{"compound": "GaAl4Sb5", "space_group": "R3m", "method": "r²SCAN", "hole mass (harmonic mean over directions) [m_e]": 0.164}
{"compound": "RuSi2", "space_group": "Fm-3m, #225", "method": "r²SCAN", "volume [Å³ per atom]": 15}